Compound  Symmetry  Case  Functional  Remark  Result
elemental phosphorus (P)  -  2D form, -0.8% in-plane biaxial strain  vdW-DF-C09  -  E_strained − E_unstrained 1.457 meV per atom; mean normal membrane stress (tension positive) -0.749 N/m
trigonal Al4TeSe2S  P3m1, trigonal  -  PBE+D3  -  harmonic mean of the directional hole effective masses 0.316 m0
tetragonal Pd2YSi2  I4/mmm, tetragonal  in the unit cell of YNi2Si2  DFT (PBEsol)  -  average DOS within approximately ±0.2 eV of the Fermi level 0.432 states/eV per atom; orientationally averaged unscreened plasma frequency 5.809 eV; intraband plasma frequency ω_p (E ∥ ab) 4.951 eV; ω_p ∥ c 7.227 eV; orientationally averaged ρλ figure of merit 10.12 10⁻¹⁶ Ω m²; in-plane ρ_0 × λ (⊥ c) 12.96 10⁻¹⁶ Ω m²
BiSbTe3  -  2D form, +3% in-plane biaxial strain  PBE+D3  -  E_strained − E_unstrained 14.56 meV per atom; mean normal membrane stress (tension positive) 2.222 N/m
alpha-caustic soda  -  -  HSE06@PBE  -  calculated bandgap energy 4.6 eV
tetragonal ordered HgS0.5Se0.5  P-4m2, tetragonal  -0.5% [001] uniaxial strain  DFT (PBEsol)  without LO-TO splitting  highest Γ-point phonon frequency 226 cm⁻¹
WHf3S8  Imm2  -  PBE+D3(BJ)  -  formation energy from the elements -1.3 eV atom⁻¹
trigonal FeCrCN  P3m1, trigonal  -  DFT (PBEsol)  -  average DOS within approximately ±0.2 eV of the Fermi level 0.700 states/eV per atom; mean carrier speed at the Fermi energy 2.373 10⁵ m/s; spin polarization ratio near the Fermi energy -20.40 %; highest spin magnetic moment among all atomic sites 1.319 μB